{"formula": "sodium diselenide", "sg": "P6₃/mmc, no. 194", "xc": "r²SCAN + SOC", "valence spin splitting [meV]": 0.00, "valence spin splitting coefficient α [eV Å]": 0.00, "conduction spin splitting [meV]": 0.00, "conduction spin splitting coefficient α [eV Å]": 0.00}
{"formula": "PbTiWO6", "sg": "P-31c", "xc": "r²SCAN + SOC", "valence spin splitting [meV]": 0.00, "valence spin splitting coefficient α [eV Å]": 0.00, "conduction spin splitting [meV]": 0.00, "conduction spin splitting coefficient α [eV Å]": 0.00}
{"formula": "Cs2ZnS2", "sg": "Ibam", "xc": "r²SCAN + SOC", "valence spin splitting [meV]": 0.00, "valence spin splitting coefficient α [eV Å]": 0.00, "conduction spin splitting [meV]": 0.00, "conduction spin splitting coefficient α [eV Å]": 0.00}
{"formula": "CuS₃SnY", "sg": "Ama2, no. 40", "xc": "r²SCAN + SOC", "valence spin splitting [meV]": 0.00, "valence spin splitting coefficient α [eV Å]": 0.14, "conduction spin splitting [meV]": 13, "conduction spin splitting coefficient α [eV Å]": 0.13}
{"formula": "AgBi2Se3F", "sg": "P21/m", "xc": "r²SCAN + SOC", "valence spin splitting [meV]": 0.00, "valence spin splitting coefficient α [eV Å]": 0.00, "conduction spin splitting [meV]": 0.00, "conduction spin splitting coefficient α [eV Å]": 0.00}
{"formula": "Pb12Ta9O20F29", "sg": "I4/m", "xc": "r²SCAN + SOC", "valence spin splitting [meV]": 0.00, "valence spin splitting coefficient α [eV Å]": 0.00, "conduction spin splitting [meV]": 0.00, "conduction spin splitting coefficient α [eV Å]": 0.00}
{"formula": "As₂Ca₂Sr", "sg": "P-3m1, no. 164", "xc": "r²SCAN + SOC", "valence spin splitting [meV]": 0.00, "valence spin splitting coefficient α [eV Å]": 0.00, "conduction spin splitting [meV]": 0.00, "conduction spin splitting coefficient α [eV Å]": 0.00}
{"formula": "C17H14O3", "sg": "Cmc21", "xc": "r²SCAN + SOC", "valence spin splitting [meV]": 0.00, "conduction spin splitting [meV]": 0.00}
{"formula": "AlF₃H₂Rb₂", "sg": "Cmmm, no. 65", "xc": "r²SCAN + SOC", "valence spin splitting [meV]": 0.00, "valence spin splitting coefficient α [eV Å]": 0.00, "conduction spin splitting [meV]": 0.00, "conduction spin splitting coefficient α [eV Å]": 0.00}
{"formula": "KAlGeO4", "sg": "P63", "xc": "r²SCAN + SOC", "valence spin splitting [meV]": 12, "conduction spin splitting [meV]": 0.00}
{"formula": "OSrTeZn", "sg": "Cmc2₁, no. 36", "xc": "r²SCAN + SOC", "valence spin splitting [meV]": 9, "valence spin splitting coefficient α [eV Å]": 0.44, "conduction spin splitting [meV]": 0.00, "conduction spin splitting coefficient α [eV Å]": 0.21}
{"formula": "GaI₄NaTl₂", "sg": "P2/m, no. 10", "xc": "r²SCAN + SOC", "valence spin splitting [meV]": 0.00, "valence spin splitting coefficient α [eV Å]": 0.00, "conduction spin splitting [meV]": 0.00, "conduction spin splitting coefficient α [eV Å]": 0.00}